van der Waals stack of 4 WS2 layers ordered AbA, BcB, CaC, AbA from the bottom up, sites lettered from the bottom, anions in capitals, doped by two symmetric gates, carriers at 300 K, atoms held fixed, steps are vacuum above minus below, each extrapolated to the plane midway between the outermost atoms by rev-vdW-DF2 with spin-orbit coupling (remark: the same calculation in r2SCAN+rVV10 missed its lab check) => electrostatic potential step with 3×10¹³ electrons per cm² -21.8 mV
CH4 adsorbed on α-cristobalite SiO2(101) with 4.9 F per nm², coverage 0.61 per nm², intact by r2SCAN+rVV10 (remark: not checked against measurements) => adsorption energy (negative if bound) -0.16 eV
N_O in amorphous In-Ga oxide (In:Ga = 1:2), at an O site originally bonded to Ga at 1.78 Å, In at 2.05 Å, In at 2.12 Å by DD-PBE0 (remark: a learned potential made the glass; not checked against measurements, and a related check on crystals missed; a single hole may be bound too weakly; one site in one model; includes a lasting rearrangement of the glass) => transition level below conduction band (+1/0) 2.61 eV, transition level above valence band (+1/0) 1.24 eV
dissociation of adsorbed WF2 into WF* and F* on Si-terminated t-WSi2(112) (tetragonal) by rev-vdW-DF2 (remark: this method missed its lab check) => activation barrier from the adsorbed reactant 0.04 eV
freestanding (101)-oriented tetragonal ZrO2 (P42/nmc) thin film with a thickness of 5 cation layers, indexed on a 3.6 × 3.6 × 5.2 Å cell, in-plane lattice relaxed, with areas as cut, bare by PBEsol on r2SCAN+rVV10 geometries (remark: not checked against measurements) => surface energy (mean of both faces) 1.02 J/m², energy relative to the bulk monoclinic (P21/c) phase 369.7 meV per cation, energy of the crystal that it was cut from relative to the bulk monoclinic (P21/c) phase 78.7 meV per cation, magnitude of the difference between its faces' vacuum levels 0.00 eV
CH2NH2* → CH2NH* + H* on the Si-terminated (10-11) surface of hexagonal MoSi2 by harmonic transition-state theory on optB88-vdW//rev-vdW-DF2 (remark: the same calculation in rev-vdW-DF2 missed its lab check on barriers) => log10 of the backward rate constant in s⁻¹ (300 °C, per site at unit coverages) 1.6
zinc-blende GaAs (space group F-43m), interstitial H, in its lowest form at each charge by HSE06 hybrid DFT => transition level above the valence band top at a hydrostatic volume change of -1.5% (+1/-1) 0.892 eV, transition level above the valence band top at a hydrostatic volume change of +1.5% (+1/-1) 0.959 eV, transition level above the valence band top at -2% biaxial strain in the (001) plane in the most favourable orientation (+1/-1) 0.798 eV, transition level above the valence band top at +2% biaxial strain in the (001) plane in the most favourable orientation (+1/-1) 0.843 eV, transition level above the valence band top at -1% strain under uniaxial stress along [110] in the most favourable orientation (+1/-1) 0.859 eV, transition level above the valence band top at +1% strain under uniaxial stress along [110] in the most favourable orientation (+1/-1) 0.912 eV
InClBr⁻ formation by gas-phase elimination of atomic Cl from InCl2Br⁻ by ωB97M-V//ωB97X-D3(BJ) (remark: not checked against measurements) => dissociation energy at 0 K 2.80 eV